GaInO4Zn (P2/m), Re atom occupying a Ga lattice site, Ga and Zn ordered in rows, charge +1, spin 3/2, about C1 symmetry, nucleus: Re with 5 O at 1.92 to 2.09 Å, part of the defect and with the most spin | PBEsol on HSE06 geometries (remark: transition-metal guests' couplings missed their lab check; the orbital term is left out, and may be large) | anisotropic ¹⁸⁷Re hyperfine constant b (A∥ = a + 2b) -21.7 MHz